| crystal | symmetry | theory | result |
|---|---|---|---|
| C18H15NO2 | P-1 | r²SCAN+rVV10 | valence-band separation E_v1 − E_v2 0.02 eV |
| NaNpO2(CO3) | Pmn21 | DFT-HSE06 | theoretical direct band gap 3.98 eV |
| La2MgCo9 | R3m | DFT-r2SCAN | density of states at the Fermi level 0.92 per eV per atom |
| Fr2AgAlI6 | Fm-3m | DFT-HSE06 | theoretical direct band gap 0.82 eV; theoretical band-gap energy (incl. SOC) 0.50 eV; theoretical minimum vertical band gap in the presence of SOC 0.50 eV |